Compound	Case	Theory	Remark	Result
otherwise H-covered Si(001)-2×1	reaction PCl3(g) → PCl2* + Cl* (dissociative adsorption) at neighbouring atoms of two dimers in one row (bare Si and bare Si), 2.36 nm² cell	HSE06-D3(BJ)//r2SCAN+rVV10	not checked against measurements	E_ads before reaction (negative = bound) -1.27 eV; E_rxn (product vs. separated reactants) -3.53 eV
Si4O5N2 with an amorphous structure	reaction Si-O + HBr → Si-Br + H-O of one molecule with one Si-O bond, mean over 3 typical bonds	r2SCAN+rVV10	barely checked against measurements; a learned potential made the glass; probably about 0.2 eV too low, to judge by coupled cluster on molecules; at some sites the attacked bond doesn't fully break	energy of the transition state with respect to the separated reactants (free molecule and glass) 2.21 eV; activation barrier ΔE‡ referenced to the molecule's most stable precursor state at the bond 0.82 eV
Ge dangling bond backed by two Si and one Ge near the interface of SiO2 on relaxed Si0.5Ge0.5(001)	0.5 Å into the Si0.5Ge0.5 from interface 2, total charge 0, reaction: Ge-H + HF → Ge-F + H2	r2SCAN+rVV10 + transition-state theory with a kT/h prefactor	one path at one site in one model; the products have a lower arrangement; not checked against measurements	log10 k_r (s⁻¹, ZPE-corrected, T = 125 °C) 0.4; log10 k_r (s⁻¹, ZPE-corrected, T = 400 °C) 5.7
a Ga vacancy near the interface of SiO2 on the polar faces of Al0.25Ga0.75N	3.2 Å into the Al0.25Ga0.75N from interface 1, the metal face, (0001), of Al0.25Ga0.75N against SiO2, at a site bonded to 4 N	HSE06	one site in one model; not converged with the cell's size; this method missed its lab check	ε_vert(-2→-3) − E_VBM(Al0.25Ga0.75N) 3.79 eV; E_rel (q: -2 → -3, after the vertical transition) 0.93 eV; ε_vert(-3→-2) − E_VBM(Al0.25Ga0.75N) 2.05 eV; E_rel (q: -3 → -2, after the vertical transition) 0.81 eV; mass-weighted displacement ΔQ between charge states -2 and -3 2.6 amu^½ Å
amorphous GaZnO_x (Ga/Zn = 1/1)	H atom (neighbours Ga at 1.63 Å (which has 3 O), Zn at 1.97 Å (3 O); nearest O at 2.82 and 2.82 Å) at an O vacancy holding two H (charge 0; as two H on metals; the missing O was bonded to 2 Ga and 1 Zn; nearest metals Ga at 1.8 Å, Zn at 2.0 Å, Zn at 3.0 Å, Zn at 3.1 Å and Ga at 3.2 Å)	HSE06 on r2SCAN geometries	such values missed their lab check, which had only other elements; a learned potential made the glass; includes a lasting rearrangement of the glass	²H quadrupolar coupling constant (C_Q) 0.070 MHz; asymmetry parameter of the nuclear quadrupole interaction 0.16
insertion reaction Si(CH3)4 + SiF2 → CH3Si(CH3)2SiF2CH3 in the gas phase	-	ωB97X-D3(BJ)	-	molar reaction entropy Δ_rS at T = 298 K and p = 1 bar -140.0 J/(mol K); change in zero-point energy on reaction 6.9 kJ mol⁻¹
4H-SiC (P63mc) at a substitutional V doping level of 7.6×10²⁰/cm³ (1.56% of Si lattice sites)	periodic array of neutral dopants, site beside 4 C (quasi-cubic), at the undoped r2SCAN lattice, site symmetry m, no spin-orbit coupling	LAK on r2SCAN geometries	not checked against measurements; another form is close in energy, and other methods may prefer it	average energy of the spin-minority V d-derived level within the conduction band, referenced to the valence-band maximum 3.27 eV; bottom of the V d level in the conduction band in the minority-spin channel, referenced to the valence band maximum 2.67 eV; upper band edge of the V d level (minority spin) in the CB above the VB edge 4.12 eV; electron filling of the minority-spin vanadium d level within the conduction band 0.0 %; share on V of the minority-spin V d level in the conduction band 63 %
β-N4Si3	Sc_Si defect, charge 0, spin 1/2, about Cs symmetry, nucleus: Sc with 4 N at 1.97 to 2.06 Å, part of the defect, 2.06 Å from the atom with the most spin	PBEsol on HSE06 geometries	not checked against measurements	scandium-45 quadrupole coupling constant (QCC) 17.2 MHz